Calculated properties

At the r²SCAN+rVV10 level, FeS2Tl in C2/m shows a total magnetic moment per atom of 0.0 μ_B/atom. According to r2SCAN, GaPd2Sn in Pmc21 has a total magnetic moment per atom of 0.0 μ_B/atom. According to r2SCAN, KFeF3 in Pm-3m has a total magnetic moment per atom of 0.0 μ_B/atom. According to r2SCAN, Mn2Fe2AuZn in P4/nmm has a total magnetic moment per atom of 0.0 μ_B/atom. At the PBEsol level, Y6FeTe2 in P-62m shows a total magnetic moment per atom of 0.0 μ_B/atom. At the r2SCAN level, AgAl3La2 in P6/mmm shows a total magnetic moment per atom of 0.1 μ_B/atom. At the r²SCAN+U level, Co4KO5 in C2/m shows a total magnetic moment per atom of 0.1 μ_B/atom. According to PBE, BiCsRa in P4/nmm has a total magnetic moment per atom of 0.0 μ_B/atom.